| Formula | Space group | System | Theory | Result |
|---|---|---|---|---|
| HfZrV2S8 | C2/m, No. 12 | 2D sheet, 1 ML | r2SCAN | density of electronic states g(E) within roughly 0.2 eV on either side of the Fermi level 0.309 states/eV per atom; spin polarisation of the electronic states near the Fermi level 94.15 %; maximum local spin moment 1.201 μB |
| NiAuSn2 | Pmmn, No. 59 | (001) surface plane, 9.0 Å thin film | PBEsol | density of electronic states g(E) within roughly 0.2 eV on either side of the Fermi level 0.576 states/eV per atom |
| Ba2PdGe | R3m, No. 160 | (11-20) surface plane, 4.5 Å thin film | vdW-DF3-opt1 | density of electronic states g(E) within roughly 0.2 eV on either side of the Fermi level 1.247 states/eV per atom |
| Mg2La3In | P4/mmm, No. 123 | - | r2SCAN | density of electronic states g(E) within roughly 0.2 eV on either side of the Fermi level 1.134 states/eV per atom |